Task: estimate the PBE+D3 result for CaGaGeH [P3m1].
Answer: mean electron effective mass 0.21 m_e

Q: What does r²SCAN give for Ga2GeSiO7 [Cm]?
A: The mean electron effective mass is 0.34 m_e.

Task: estimate the r²SCAN result for the calcium nickel tungsten oxide Ca$_{2}$NiWO$_{6}$ [No. 87] (remark: doubtful).
Answer: mean electron effective mass 0.77 m_e

Task: estimate the r²SCAN result for cubic barium hafnium sulfide.
Answer: mean electron effective mass 0.25 m_e

Task: estimate the r²SCAN result for WMoSeTe$_{2}$S [No. 156] (+1.5% isotropic strain within the (0001) plane).
Answer: mean electron effective mass 0.79 m_e

Task: estimate the LDA result for Ga$_{4}$Al$_{2}$P$_{3}$As$_{3}$ [No. 156] (+0.5% [11$\bar{2}$0] uniaxial strain).
Answer: mean electron effective mass 0.11 m_e

Q: What does r²SCAN give for yttrium indium oxide [No. 155]?
A: The mean electron effective mass is 0.35 m_e.

Task: estimate the LDA+U result for Pb2ZrTiO6 [Pmm2] (+0.5% biaxial strain in the (001) plane).
Answer: mean electron effective mass 0.32 m_e

Q: What does LDA give for CuAlSSe [No. 160] (remark: doubtful: the gap is so narrow that the bands may be inverted)?
A: The mean electron effective mass is 0.15 m_e.

Q: What does TPSS give for B1 sodium iodide (-1% isotropic strain within the (111) plane)?
A: The mean electron effective mass is 0.28 m_e.

Q: What does rVV10 give for h-BN [P63/mmc] (+2% biaxial strain in the (0001) plane, other dimensions held)?
A: The mean electron effective mass is 0.54 m_e.

Q: What does PBE give for the cadmium scandium telluride CdSc$_{2}$Te$_{4}$ [No. 82]?
A: The mean electron effective mass is 0.53 m_e.

Task: estimate the r²SCAN+D3(BJ) result for CdSnO2 [P4mm].
Answer: mean electron effective mass 0.34 m_e

Task: estimate the PBE result for the strontium zirconium titanium oxide Sr$_{3}$Zr$_{2}$TiO$_{9}$ [No. 65].
Answer: mean electron effective mass 0.67 m_e

Task: estimate the r²SCAN+rVV10 result for GaBP2 [P-6m2].
Answer: mean electron effective mass 0.35 m_e

Q: What does PBE give for the strontium calcium zirconium oxide SrCaZr$_{2}$O$_{6}$ [No. 123] (fixed BaCaZr$_{2}$O$_{6}$ cell)?
A: The mean electron effective mass is 0.53 m_e.